DFT results

According to HSE06 hybrid DFT, the (001) Fe₄PdNi₇ surface (space group P-1, triclinic) (12.3 Å film) has a computed electronic band gap of 0.0 eV.
According to MS-PBEl, CuAuAgIn₂Sn (space group Pmm2, orthorhombic) has a computed electronic band gap of 0.0 eV.